crystal & case & theory & remark & C_Q (e²qQ/h) of ¹⁷O [MHz] \\
\hline
a-InGaZnO₄ at a low density of 5.53 g/cm³ & O atom (bonded to 1 In, 1 Ga and 2 Zn at 1.85 to 2.28 Å), melt-quench model no. 1, without defects & r2SCAN with semicore states & such values missed their lab check; a learned potential made the glass & 2.95 \\